Computed values

With rev-vdW-DF2, we obtain for CH3CH(CH3)NCHCH3 adsorbed on the Al/Cu-terminated (001) surface of η2-CuAl, indexed with b < c < a a ΔZPE of adsorption of 0.03 eV, a total net Bader charge summed over the adsorbate atoms of -1.53 e, a work function change upon adsorption at one adsorbate per 1.23 nm² of -0.34 eV and a highest-frequency harmonic mode of the adsorbate of 3034 cm^-1.
With rev-vdW-DF2, we obtain for Al/Ru-terminated RuAl(110) with adsorbed cyclo-CH2CH2CH2CH2CH2 a ΔZPE of adsorption of -0.05 eV, a total net Bader charge summed over the adsorbate atoms of -0.01 e, a work function change upon adsorption at one adsorbate per 1.01 nm² of -0.62 eV and a highest-frequency harmonic mode of the adsorbate of 3005 cm^-1.